Within HSE06-D3//r2SCAN+rVV10, atomic Cl adsorbed on hydroxylated hexagonal La2O3(0001), with 10.0 OH per nm² (coverage of 0.83 × 10¹⁴ cm⁻²) (remark: not checked against measurements; one of several forms of this termination; the surface is metastable, as it has a lower form) is found to have an E_slab+ads − E_slab − E_ads,free of -2.35 eV and an E(adsorbate/surface) − E(surface) − ½E(Cl2) of -1.04 eV.

atomic Cl adsorbed on fluorinated β-Ga2O3(010), with 2.9 terminal F and 8.7 bridging F per nm² (coverage of 0.73 × 10¹⁴ cm⁻²) was studied in HSE06-D3//r2SCAN+rVV10 (remark: not checked against measurements; the surface is metastable, as it has a lower form), where its E_slab+ads − E_slab − E_ads,free equals -0.77 eV and its E(adsorbate/surface) − E(surface) − ½E(Cl2) equals 0.55 eV.

WOF on W(110) was studied in optB88-vdW//rev-vdW-DF2 (remark: the same calculation in rev-vdW-DF2 missed its lab check), where its chemisorption or physisorption energy (negative if bound) equals -6.30 eV and its formation energy relative to W(s), HF(g), H2O(g) and H2(g) equals -2.51 eV.

SiO on Mo(321) was studied in rev-vdW-DF2 (remark: this method missed its lab check), where its chemisorption or physisorption energy (negative if bound) equals -4.48 eV and its formation energy referenced to gas-phase H2O, SiH4 and H2 equals -3.17 eV.

Within ωB97M-V//r2SCAN+rVV10, MgCp2 adsorbed on α-cristobalite SiO2(101) with 2.4 OSiMe3 and 2.4 OH per nm² (associative (non-dissociative) adsorption at 0.61 nm⁻²) (remark: not checked against measurements; one of several forms of this termination) is found to have an E_slab+ads − E_slab − E_ads,free of -0.52 eV.

TeEt2 adsorbed on hydroxylated α-Al2O3(0001), with 15.3 bridging OH per nm² (associative (non-dissociative) adsorption at 0.73 nm⁻²) was studied in RPBE-D3//r2SCAN+rVV10 (remark: not checked against measurements), where its E_slab+ads − E_slab − E_ads,free equals -0.75 eV.

cod adsorbed on Ir(211) (cod: 1,5-cyclooctadiene) was studied in optB88-vdW//rev-vdW-DF2 (remark: the same calculation in rev-vdW-DF2 missed its lab check), where its chemisorption or physisorption energy (negative if bound) equals -3.17 eV and its ΔE_form (ref. CH4(g) and H2(g)) equals 4.95 eV.

Within optB88-vdW//rev-vdW-DF2, surface-bound SiF3CH3 on silicon-terminated NbSi2(10-12) (remark: the same calculation in rev-vdW-DF2 missed its lab check) is found to have a chemisorption or physisorption energy (negative if bound) of -0.39 eV and an energy of formation from CH4(g), SiH4(g), HF(g) and H2(g) of -4.42 eV.